First-principles data

Calculations on the removal of one surface atom as SiBr(g) on Si(100)-(2×1), with one H on each dimer atom, after replacing 0.8 H per nm² by Br (1.18 nm² cell) with r2SCAN+rVV10 (remark: not checked against measurements; an upper bound) yield a removal energy (at the easiest site found, with any ligands taken from the surface) of 6.33 eV.